First-principles data

[r²SCAN+rVV10//rev-vdW-DF2] reaction Ru(PhEt)(chd)* + O* → Ru(cyclo[C(CH2CH2)CHCHCHCHCH])(chd)* + OH* on Ru(10-15), PhEt: ethylbenzene, chd: 1,3-cyclohexadiene (remark: the same calculation in rev-vdW-DF2 missed its lab check; a bond is so stretched that an adsorbate may be little more than its pieces; the barrier may be far too high, as the path may not begin at the reactant's lowest pose): activation barrier from the separately adsorbed reactants = 1.86 eV
[r²SCAN+rVV10//rev-vdW-DF2] surface reaction H₂* + Br* → HBr* + H* on the Si-terminated tetragonal MoSi₂(112) surface (remark: the same calculation in rev-vdW-DF2 missed its lab check): activation barrier from the separately adsorbed reactants = 1.00 eV
[r²SCAN+rVV10//rev-vdW-DF2] reaction CH₂CCCHCHC* + O* → CHCCCHCHC* + OH* on the Rh(211) surface (remark: the same calculation in rev-vdW-DF2 missed its lab check; the slab's lower magnetic state isn't used): activation barrier from the separately adsorbed reactants = 1.29 eV
[RPBE//rev-vdW-DF2] reaction CCHCHC* + O* → CCHCC* + OH* on the Co(0001) surface: activation barrier from the separately adsorbed reactants = 1.88 eV
[rev-vdW-DF2] RhCl(CO)₂* + AlCl₃* → AlCl₄* + Rh(CO)₂* step on the (110) surface of RhAl with mixed Al/Rh termination (remark: this method missed its lab check; a lower path, on which other bonds change too, may exist; only an estimate, as no saddle converged): activation barrier from the separately adsorbed reactants = 0.24 eV
[RPBE//rev-vdW-DF2] reaction Mo(N(CH3)2)4* + O* → Mo(CH3NCH2)(N(CH3)2)3* + OH* on Mo(111): activation barrier from the separately adsorbed reactants = 0.73 eV
[rev-vdW-DF2] reaction Ir(MeCp)(cod)* + O* → Ir(cod)* + cyclo[C(CH3)(O)CHCHCHCH]* on Ir(211), cod: 1,5-cyclooctadiene (remark: this method missed its lab check; the saddle is only one stage's, and another may be higher; a much lower path may exist; DFT didn't follow the whole path): activation barrier from the separately adsorbed reactants = 2.82 eV
[rev-vdW-DF2] the reaction AlCl2* + CoCl2* → AlCl3* + CoCl* on Al/Co-terminated CoAl(110) (remark: this method missed its lab check; the program warned about an electronic state; only an estimate, as no saddle converged): activation barrier from the separately adsorbed reactants = 0.15 eV
[r²SCAN+rVV10//rev-vdW-DF2] reaction Co(tmeda)Cl2* + SiH3* → Co(tmeda)Cl* + SiH3Cl* on Co/Si-terminated CoSi(100), tmeda: tetramethylethylenediamine (remark: the same calculation in rev-vdW-DF2 missed its lab check; the energy of spin polarization is rev-vdW-DF2's; the barrier may be far too high, as the path may not begin at the reactant's lowest pose; the slab's lower magnetic state isn't used): activation barrier from the separately adsorbed reactants = 0.84 eV
[rev-vdW-DF2] elementary step *SiH₄ + *F → *SiH₃ + *HF on the Si-terminated (011) surface of PtSi (b < a < c setting) (remark: this method missed its lab check): activation barrier from the separately adsorbed reactants = 1.85 eV
[rev-vdW-DF2] reaction of adsorbed H₂O with adsorbed O to form 2 adsorbed OH on the Al/Ir-terminated (110) surface of IrAl (remark: this method missed its lab check): activation barrier from the separately adsorbed reactants = 0.34 eV
[optB88-vdW//rev-vdW-DF2] reaction CHCCHO* + O* → CHCCO* + OH* on the Cu(111) surface (remark: the same calculation in rev-vdW-DF2 missed its lab check): activation barrier from the separately adsorbed reactants = 1.05 eV
[r²SCAN+rVV10//rev-vdW-DF2] ScHBr₂ + H → ScBr₂ + H₂ reaction with all species adsorbed on Al/Sc-terminated Al₃Sc(111) (remark: the same calculation in rev-vdW-DF2 missed its lab check; the saddle is only one stage's, and another may be higher; DFT didn't follow the whole path): activation barrier from the separately adsorbed reactants = 0.92 eV
[RPBE//rev-vdW-DF2] reaction CH₃N(C)CH₃* + O* → CH₃N(C)CH₂* + OH* on the W(110) surface: activation barrier from the separately adsorbed reactants = 1.54 eV
[r²SCAN+rVV10//rev-vdW-DF2] reaction acac* + HI* → Hacac* + I* on Ni(111), Hacac: acetylacetone (enol), acac: acetylacetonate (remark: the same calculation in rev-vdW-DF2 missed its lab check): activation barrier from the separately adsorbed reactants = 0.06 eV
[RPBE//rev-vdW-DF2] reaction Ir(Cp)* + H* → Ir* + CpH* on Si-terminated IrSi(011) (axes b < a < c) (remark: only an estimate, as no saddle converged): activation barrier from the separately adsorbed reactants = 2.83 eV
[RPBE//rev-vdW-DF2] MoI₄(a) + Si(a) → MoI₃(a) + SiI(a) on Mo₅Si₃(110) (Si-terminated): activation barrier from the separately adsorbed reactants = 0.52 eV
[optB88-vdW//rev-vdW-DF2] the reaction Al(CH3)3* + TiCl4* → Al(CH3)3Cl* + TiCl3* on Al-terminated γ-TiAl(110) (remark: the same calculation in rev-vdW-DF2 missed its lab check; only an estimate, as no saddle converged; further bonds break past the saddle): activation barrier from the separately adsorbed reactants = 1.32 eV
[rev-vdW-DF2] AlH(CH₃)₂Cl* + TaCl₄* → Ta(CH₃)Cl₄* + AlH(CH₃)Cl* on Al₃Ta(110) (Al termination) (remark: this method missed its lab check; the program warned about an electronic state; the saddle is only one stage's, and another may be higher; the barrier may be too low, as DFT didn't follow the whole path; DFT didn't follow the whole path): activation barrier from the separately adsorbed reactants = 2.08 eV
[rev-vdW-DF2] Mo(NH₂)(OH)(a) + H(a) → Mo(NH₂)(a) + H₂O(a) step on a β-Mo₂N(001) slab with both Mo and N in the terminating layer (remark: this method missed its lab check; the program warned about an electronic state; a much lower path may exist): activation barrier from the separately adsorbed reactants = 2.36 eV